Ni3AgCu2Sn2 (space group Cmmm, no. 65), (100)-plane biaxial strain: -0.8% by DFT-PBE -> unit-cell parameter a 8.024 angstrom, b-axis lattice constant 14.55 angstrom, unit-cell edge length c 3.945 angstrom, density 9.350 g cm⁻³, mean nearest-neighbor separation 2.628 angstrom, shortest bond length from Sn to its first coordination sphere 2.565 angstrom
Pb5C4Ge (space group R3m, no. 160), 3 GPa by DFT (LDA) -> unit-cell parameter a 3.752 angstrom, unit-cell edge length c 48.06 angstrom, density 9.832 g cm⁻³, mean nearest-neighbor separation 2.291 angstrom, shortest bond length from C to its first coordination sphere 2.228 angstrom, longest C bond length in the first coordination shell 2.290 angstrom